Simulation summary

According to DFT-r2SCAN, a Ga atom (bonded to 5 O at 1.89 to 2.03 Å) in amorphous mixed oxide of indium, gallium and zinc in the atomic proportions 1:3:2 (defect-free, melt-quenched sample 5) (remark: such values missed their lab check; a learned potential made the glass) has a quadrupole coupling C_Q of ⁷¹Ga of 19.6 MHz and a field-gradient asymmetry η of 0.33. According to HSE06 on r2SCAN geometries, a Ga atom (bonded to 4 O at 1.80 to 1.90 Å) in a-InGaZnO<sub>4</sub> (cooling rate 3 K/ps) (defect-free, melt-quenched sample 7) (remark: such values missed their lab check; a learned potential made the glass) has a quadrupole coupling C_Q of ⁷¹Ga of 18.9 MHz. According to LAK on r2SCAN geometries, a Ga atom (bonded to 5 O; 3.90 Å from the defect) at an O vacancy (charge 0; the missing O was bonded to 2 Ga and 2 Zn; nearest metals Ga at 1.5 Å, Ga at 1.7 Å, Zn at 2.5 Å, Zn at 2.6 Å and Ga at 3.3 Å) in amorphous gallium-zinc oxide (5:1 Ga:Zn) (remark: such values missed their lab check; a learned potential made the glass; the sign means little, as η is near 1) has a quadrupole coupling C_Q of ⁷¹Ga of -10.3 MHz. At the DFT-r2SCAN level, a Ga atom (bonded to 5 O; 3.79 Å from the defect) at an O vacancy (charge +2; the missing O was bonded to 3 Ga; nearest metals Ga at 2.2 Å, Ga at 2.4 Å, Ga at 2.7 Å, Ga at 3.4 Å and Ga at 3.5 Å) in glassy Ga<sub>2</sub>O<sub>3</sub> (remark: such values missed their lab check; a learned potential made the glass) shows a quadrupole coupling C_Q of ⁷¹Ga of 18.7 MHz and a field-gradient asymmetry η of 0.47. At the DFT-r2SCAN level, a Ga atom (with a share of the trapped electrons; neighbours O at 1.85, 1.93 and 1.94 Å; nearest metal In at 2.71 Å; 1.51 Å from the defect) at an O vacancy (charge 0; the missing O was bonded to 1 In and 2 Ga; nearest metals Ga at 1.5 Å, In at 1.9 Å, Ga at 2.4 Å, Ga at 2.7 Å and Ga at 3.5 Å) in amorphous indium-gallium oxide (3:1 In:Ga) (remark: such values missed their lab check; a learned potential made the glass) shows a quadrupole coupling C_Q of ⁷¹Ga of 18.4 MHz and a field-gradient asymmetry η of 0.38. At the HSE06 on r2SCAN geometries level, a Ga atom (bonded to 5 O; 3.10 Å from the defect) at interstitial H (charge -1; as H on metal; nearest metals Ga at 1.7 Å, In at 2.3 Å, Ga at 2.5 Å, In at 2.8 Å and In at 3.1 Å) in amorphous indium-gallium oxide (1:5 In:Ga) (remark: such values missed their lab check; a learned potential made the glass; usually not the lowest form at this charge) shows a quadrupole coupling C_Q of ⁷¹Ga of 11.2 MHz. At the HSE06 on r2SCAN geometries level, a Ga atom (bonded to 4 O; 3.76 Å from the defect) at an O vacancy holding one H (charge +1; as H on metal; the missing O was bonded to 2 In and 2 Ga; nearest metals In at 2.2 Å, Ga at 2.4 Å, Ga at 2.4 Å, In at 2.8 Å and Ga at 3.4 Å) in amorphous indium-gallium oxide (1:1 In:Ga) (remark: such values missed their lab check; a learned potential made the glass; the sign means little, as η is near 1) shows a quadrupole coupling C_Q of ⁷¹Ga of 27.5 MHz. According to HSE06 on r2SCAN geometries, a Ga atom (bonded to 5 O; to 4 O without the defect; 2.62 Å from the defect) at interstitial H (charge +1; as a hydroxyl; nearest metals In at 2.6 Å, Ga at 2.6 Å, In at 2.6 Å, Ga at 2.6 Å and In at 2.9 Å) in amorphous mixed oxide of indium, gallium and zinc in the atomic proportions 2:1:1 (remark: such values missed their lab check; a learned potential made the glass; includes a lasting rearrangement of the glass) has a quadrupole coupling C_Q of ⁷¹Ga of 9.7 MHz.